First-principles data

formula, space group, case, theory, remark, result
Al5P2As2N, "R3m, no. 160", -, PET-OMat-S (machine-learned potential), -, elastic tensor component C44 34.55 GPa; νH 0.330; empirical-model Hv 4.750 GPa; longitudinal sound velocity vl (polycrystalline) 6.380 km/s; shear sound speed (polycrystalline) 3.216 km/s; Debye characteristic temperature from elastic data 397.6 K
RbNa2H3, Immm, "+1.5% uniaxial strain along [001], other dimensions held", r2SCAN, without LO-TO splitting, highest phonon wavenumber at q = 0 (without LO–TO splitting) 869 1/cm
NbW3Al4, "Pm, no. 6", -, r2SCAN, -, mean W-site bond distance (CN = 12) 2.809 angstrom
HfFeNiSi2, I-4m2, -, PBEsol, -, N(E) within ~0.2 eV of EF 0.576 states/eV per atom; GH 105.4 GPa; E_Hill 268.7 GPa; elastic tensor component C11 304.5 GPa; elastic tensor component C12 140.4 GPa; elastic tensor component C13 141.2 GPa